Computed values

When a (11-1)-oriented surface of ordered ZnSiAs0.5P1.5 (C2) is calculated with r2SCAN meta-GGA, the γ_surf is 0.92 J m-2.
When a (100)-oriented surface of CaAl2Se2S2 (Ama2) is calculated with r2SCAN meta-GGA (remark: may be polar), the γ_surf is 1.18 J m-2.
When MnCuAl2 (I4/mmm) is calculated with r2SCAN meta-GGA, the V/N is 13.4 A^3/atom.
When a (0001)-oriented surface of Mn3Pt (P63/mmc) is calculated with r2SCAN meta-GGA, the γ_surf is 1.62 J m-2.
When 2H-MoS2 (P63/mmc) (light: 405, lifetime: 1, gap: G0W0, bands: semilocal) is calculated with G0W0 from r²SCAN, with r²SCAN's spin-orbit correction, the calculated absorber band gap in the cell is 1.40 eV.
We ran DFT (PBEsol) on LaTiGe (P4/nmm) and found that its formation energy per atom is -0.64 eV per atom.
When a (001)-oriented surface of TmMnSi (Pnma) is calculated with r2SCAN meta-GGA, the work function φ is 3.03 eV.
We ran r²SCAN+rVV10 on a (101)-oriented surface of Cu2SiTe3 (Cc) (remark: may be polar) and found that its γ_surf is 0.52 J m-2.
When cryolite-type sodium hexafluoroindate is calculated with HSE06 hybrid DFT, the calculated E_g^dir is 7.57 eV.
We ran r2SCAN meta-GGA on Ca2Ni7 (R-3m) (remark: the magnetic order is undecided) and found that its max. atomic moment is 0.61 μB, its μ_0M is 0.28 T, its abs(P(E_F)) is 56 % and its energetic preference for ferromagnetism over the lowest-lying alternative ordering is 4 meV per magnetic atom.
We ran r2SCAN meta-GGA on Th3Si4 (Immm) and found that its shear modulus μ is 52 GPa and its elastic modulus is 135 GPa.
When a (10-17)-oriented surface of NaSrBr3 (R-3) is calculated with r2SCAN meta-GGA, the γ_surf is 0.18 J m-2.
We ran r2SCAN meta-GGA on CuAl2-type dichromium boride and found that its shear modulus μ is 205 GPa and its elastic modulus is 504 GPa.
When RbBaBr3 (R3c) is calculated with r²SCAN+rVV10, the total magnetic moment per atom is 0.00 μB per atom.
We ran HSE06 hybrid DFT on Hf2MoO6 (P-1) and found that its V/N is 11.1 A^3/atom.
When CaZrN2 (I41/amd) (temperature: 1600) is calculated with PET-MAD corrected by r²SCAN, by heating in classical dynamics, the temperature of the first symmetry change of the time-averaged structure in molecular dynamics with a DFT-corrected potential is 700 K.